First-principles data

When the (010) surface of orthorhombic Y6RhZn5 intermetallic (space group Cmmm, No. 65) (14.8 Å thick film) is calculated with r2SCAN, the surface energy is 1.19 J/m2.

When the (010) surface of monoclinic potassium sodium zinc oxide (KNaZnO2) (space group C2/c, No. 15) (9.6 Å thick film) is calculated with SCAN+rVV10, the electron affinity is 1.06 eV.

When 9R-BaGeO3 (space group R-3m) is calculated with HSE06, the energy of formation is -2.30 eV/atom.

When tetragonal Sc5CoGa4 intermetallic (space group P4/mmm, No. 123) is calculated with SevenNet-l3i5 (machine-learned potential), the elastic constant C11 is 105.4 GPa, the elastic constant C12 is 59.38 GPa, the elastic constant C13 is 72.82 GPa, the elastic constant C33 is 83.86 GPa and the elastic constant C44 is -18.27 GPa.

When Cu substituting for Pd (site 2 of 4) in Pd9AgSn2 (space group P4/mmm) (1 in 18) is calculated with HSE06, the substitution energy is 0.14 eV.

When monoclinic magnesium copper silicide (Mg15CuSi8) (space group Cm, No. 8) is calculated with r2SCAN, the lattice constant a is 13.92 Å, the lattice constant b is 8.259 Å and the lattice constant c is 10.54 Å.

When the (11-20) surface of CsY2TlSe4 (space group P-6m2) (10.3 Å film) is calculated with r2SCAN, the mean distance to the nearest neighbour is 2.922 Å, the distance between the film's outermost nuclei is 9.712 Å and the shortest distance between two atoms is 2.702 Å.

We ran r2SCAN+D3(BJ)-ATM on an Al_Si center in monoclinic In2Ag2SiS6 (space group Cc, No. 9) (site fraction 1/4) (remark: doubtful: it includes the strain energy of another functional's geometry) and found that its substitution energy is 0.23 eV.

When the (11-20) surface of rhombohedral silver aluminum selenide (AgAlSe2) (space group R-3m, No. 166) (7.4 Å thick film) is calculated with PBEsol, the surface energy is 0.29 J/m2.

When a (11-20) film of indium cobalt nickel antimonide (In2CoNiSb2) (slab thickness ca. 9 Å, Miller indices {110} in the underlying cubic lattice, Au substitution at the outermost Co positions) is calculated with HISS, the density of states within about 0.2 eV of the Fermi level is 0.264 states/eV per atom.

We ran HSE06 on Pb substituting for Sb in Mo5Sb4 (space group I4/m) (1 in 12) and found that its density of states within about 0.4 eV of the Fermi level is 0.425 states/eV per atom.

We ran BLYP on monoclinic cadmium zinc telluride (Cd2ZnTe3) (space group Cc, No. 9) and found that its theoretical widest gap near the Fermi level is 0.804 eV and its theoretical gap between filled and empty levels is 0.804 eV.